r2SCAN ΔSCF predicts that a zirconium–vacancy defect pair (Zr_Hf–V_O) in monoclinic hafnium oxide (charge -2, on the O site with 4 Hf at 2.14 to 2.25 Å, atom: Hf with 6 O at 2.11 to 2.24 Å, 2.0 Å from the defect) (remark: such values missed their lab check, which had only other elements; the ground state's spin is unsure; the frozen core may make Hf's shifts 10 to 20% too large) has an initial-state Hf 4f binding-energy shift with respect to the pristine crystal of -1.00 eV.